Simulation summary

crystal & symmetry & theory & shear modulus [GPa] & Young's modulus [GPa] & experiment \\
\hline
triclinic Y2Co(SO4)2(TeO3)2 & #2 & r2SCAN+U & 29 & 73 & - \\
tetragonal SrCu2O3 & #141 & r2SCAN+U & 27 & 74 & - \\
wurtzite LiI & - & r2SCAN & 6 & 15 & LiI (NaCl structure, Fm-3m): shear modulus = 10.89 GPa (polycrystal, 298 K, Voigt-Reuss-Hill average of single-crystal constants, from single-crystal elastic constants), Young's modulus = 27.45 GPa (polycrystal, 298 K, Voigt-Reuss-Hill average of single-crystal constants, from single-crystal elastic constants) \\
rhombohedral Cu2FeRh3O7 & #160 & r2SCAN+U & 54 & 150 & - \\
HgFeVO4 & F-43m & r2SCAN+U & 16 & 47 & - \\
trigonal Y3SnAs2 & #164 & r2SCAN & 43 & 107 & - \\
tetragonal Ba2CoFe2O7 & #113 & r2SCAN+U & 32 & 84 & - \\
monoclinic NaCuO2 & #12 & r2SCAN+U & 38 & 97 & - \\
InSbTe & P-3m1 & r2SCAN+rVV10 & 13 & 34 & - \\
tetragonal Mn2Nb5O4 & #139 & r2SCAN & 139 & 351 & - \\
orthorhombic Tl2TeO6 & #19 & r2SCAN+rVV10 & 38 & 103 & - \\
triclinic (NO2)2Zr4(NO3)(PO4)2(OH)F10 & #1 & r2SCAN & 15 & 37 & - \\